Ba2Ni2CuN2 (Cmce, No. 64) / r2SCAN meta-GGA / Ba 5p orbital occupancy per atom 6.0 / centroid of the occupied Ba 5p PDOS (EF = 0) -13.89 eV / Ni 3d orbital occupancy per atom 8.7 / centroid of the occupied Ni 3d PDOS (EF = 0) -2.13 eV / Cu 3d orbital occupancy per atom 9.6 / centroid of the occupied Cu 3d PDOS (EF = 0) -3.31 eV
Y2MnRh4P3 (P-4m2, No. 115) / r2SCAN meta-GGA / P 3p orbital occupancy per atom 3.6 / centroid of the occupied P 3p PDOS (EF = 0) -4.94 eV
Sr2Mn2OSe2F2 (I4/mmm, No. 139) / r2SCAN meta-GGA / F 2p orbital occupancy per atom 5.8 / normalized first moment of the occupied F 2p projected density of states about the VBM -5.96 eV
zinc monouranate (ZnUO4) (Cmmm, No. 65) / r2SCAN meta-GGA / O 2p orbital occupancy per atom 4.7 / normalized first moment of the occupied O 2p projected density of states about the VBM -2.46 eV
Li3Cr2NpS6 (C2/m, No. 12) / r2SCAN meta-GGA / Cr 3d orbital occupancy per atom 4.7 / normalized first moment of the occupied Cr 3d projected density of states about the VBM -2.99 eV / Np 6d orbital occupancy per atom 2.1 / Np 5f orbital occupancy per atom 4.2 / normalized first moment of the occupied Np 5f projected density of states about the VBM -0.49 eV / S 3p orbital occupancy per atom 4.8
La6Co2In (C2/m, No. 12) / r2SCAN meta-GGA / La 5d orbital occupancy per atom 2.3 / centroid of the occupied La 5d PDOS (EF = 0) -1.48 eV / La 4f orbital occupancy per atom 0.2 / centroid of the occupied La 4f PDOS (EF = 0) -1.23 eV / Co 3d orbital occupancy per atom 7.9 / centroid of the occupied Co 3d PDOS (EF = 0) -1.72 eV
FrPuO4 (P4/mmm, No. 123) / r2SCAN+U / Pu 6d orbital occupancy per atom 1.6 / normalized first moment of the occupied Pu 6d projected density of states about the VBM -3.50 eV / Pu 5f orbital occupancy per atom 4.7 / normalized first moment of the occupied Pu 5f projected density of states about the VBM -2.09 eV / O 2p orbital occupancy per atom 4.4 / normalized first moment of the occupied O 2p projected density of states about the VBM -2.35 eV
LaZrSb3 (Pbcm) / r2SCAN+rVV10 / La 5d orbital occupancy per atom 2.2 / La 4f orbital occupancy per atom 0.2 / centroid of the occupied La 4f PDOS (EF = 0) -1.63 eV / Zr 4d orbital occupancy per atom 3.1 / centroid of the occupied Zr 4d PDOS (EF = 0) -2.03 eV / Sb 5s orbital occupancy per atom 1.6
La6Ge3N2 (I4/mmm, No. 139) / r2SCAN meta-GGA / Ge 4p orbital occupancy per atom 3.1 / centroid of the occupied Ge 4p PDOS (EF = 0) -1.17 eV / N 2p orbital occupancy per atom 3.9 / centroid of the occupied N 2p PDOS (EF = 0) -2.86 eV
Ti10Ge3Sb3 (P-62m, No. 189) / r2SCAN meta-GGA / Sb 5s orbital occupancy per atom 1.5 / centroid of the occupied Sb 5s PDOS (EF = 0) -10.70 eV / Sb 5p orbital occupancy per atom 3.7 / centroid of the occupied Sb 5p PDOS (EF = 0) -4.08 eV
Ca2Ag2Al (Immm) / r2SCAN meta-GGA / Ag 4d orbital occupancy per atom 9.8 / centroid of the occupied Ag 4d PDOS (EF = 0) -5.26 eV / Al 3p orbital occupancy per atom 3.3 / centroid of the occupied Al 3p PDOS (EF = 0) -1.77 eV
Ca2Ag3Zn (Cm) / r2SCAN meta-GGA / Ag 4d orbital occupancy per atom 9.9 / centroid of the occupied Ag 4d PDOS (EF = 0) -5.09 eV / Zn 3d orbital occupancy per atom 10 / centroid of the occupied Zn 3d PDOS (EF = 0) -7.51 eV